Simulation summary

Task: estimate the r2SCAN result for Ba3Sr4O7 (Immm).
Answer: electron band mass 0.62 m_e

Task: estimate the r²SCAN+rVV10 result for orthorhombic Rb₂LiCuCl₄ (Fddd).
Answer: Li NQCC (absolute value) 0.0086 MHz, highest NQR transition frequency for Li 0.0043 MHz, Cu-site Vzz -1.05 ×10²¹ V/m², asymmetry parameter of the electric field gradient at Cu 0.21, Cu NQCC (absolute value) 5.58 MHz and highest NQR transition frequency for Cu 2.81 MHz

Task: estimate the r2SCAN result for monoclinic Pb₃MgNb₂O₉ (Cm).
Answer: hole effective mass along the a axis 0.57 m_e, hole eff. mass (b direction) 0.62 m_e and effective mass of holes in the c direction 1.6 m_e

Task: estimate the r2SCAN result for orthorhombic TaFe₂B₄ (Immm).
Answer: stiffness matrix element C44 197 GPa, stiffness matrix element C55 202 GPa and stiffness matrix element C66 232 GPa

Q: What does r²SCAN+U give for Zn2FeSbO6 (P21/m)?
A: The max. atomic-sphere spin moment ms is 4.02 μB and the energy by which the best altermagnetic configuration is favored over the best non-altermagnetic one is -7.2 meV per magnetic atom.

Task: estimate the r2SCAN result for tetragonal Sr₂Ir₃PtGa₄ (P-4m2).
Answer: imaginary part of the interband dielectric function at 0.5 eV 49, imaginary part of the interband dielectric function at 0.75 eV 41, imaginary part of the interband dielectric function at 1 eV 41, imaginary part of the interband dielectric function at 1.25 eV 33, imaginary part of the interband dielectric function at 1.5 eV 25 and imaginary part of the interband dielectric function at 2 eV 21

Task: estimate the r2SCAN result for tetragonal BaRuGa₂Al (P4/mmm).
Answer: mean interband ε″ (800–2500 nm) 7.1

Task: estimate the r²SCAN+rVV10 result for C4H8Cl2N8Zn (P-1).
Answer: Zn-site Vzz 2.03 ×10²¹ V/m², asymmetry parameter of the electric field gradient at Zn 0.73, Zn NQCC (absolute value) 5.97 MHz and highest NQR transition frequency for Zn 1.65 MHz

Q: What does r2SCAN give for cubic LaSc₇ (Fm-3m)?
A: The stiffness matrix element C11 is 65.3 GPa, the stiffness matrix element C12 is 38.4 GPa and the stiffness matrix element C44 is 42.8 GPa.

Q: What does r2SCAN give for tetragonal RaZnAm₂S₅ (I4/mcm)?
A: The magnitude of the Am spin magnetic moment with spin-orbit coupling is 5.68 μB, the magnitude of the S spin magnetic moment with spin-orbit coupling is 0.08 μB and the net spin magnetic moment including spin–orbit interaction is 11.69 μB per formula unit.

Q: What does r2SCAN give for Ba3AgAu3 (Imm2)?
A: The plasma energy is 3.29 eV, the vF,rms is 4.47 ×10⁵ m/s, the figure of merit ρ0λ is 22.9 ×10⁻¹⁶ Ω m², the lowest free-carrier plasma energy is 3.02 eV, the maximum plasma energy ħω_p is 3.68 eV and the ρλ product along the best axis is 19.9 ×10⁻¹⁶ Ω m².

Q: What does r2SCAN give for rhombohedral La₈C₃NCl₄ (R-3m)?
A: The number of electrons in occupied 2p states per N atom is 3.9, the occupied N 2p band centre relative to EF is -3.09 eV, the number of electrons in occupied 3p states per Cl atom is 5.3 and the occupied Cl 3p band centre relative to EF is -6.54 eV.

Task: estimate the r2SCAN result for tetragonal Sc₅Pd₄Ga (P4/mmm).
Answer: imaginary part of the interband dielectric function at 0.5 eV 75, imaginary part of the interband dielectric function at 0.75 eV 31, imaginary part of the interband dielectric function at 1 eV 25, imaginary part of the interband dielectric function at 1.25 eV 14, imaginary part of the interband dielectric function at 1.5 eV 12 and imaginary part of the interband dielectric function at 2 eV 8.3

Task: estimate the r2SCAN result for rhombohedral Sc₄RhPdGa₂ (R-3m).
Answer: real dielectric function ε1(633 nm) 0.78 and imaginary part of the dielectric constant at a wavelength of 633 nm 7.0

Task: estimate the r2SCAN result for ZrMnGa5 (P4/mmm).
Answer: normalized volume derivative of the magnetic moment, (V/M)(dM/dV) 1.60 and bulk modulus under hydrostatic loading 95.6 GPa

Q: What does r2SCAN give for orthorhombic Ti₃AsN (Cmcm)?
A: The number of electrons in occupied 2p states per N atom is 4.2 and the occupied N 2p band centre relative to EF is -5.38 eV.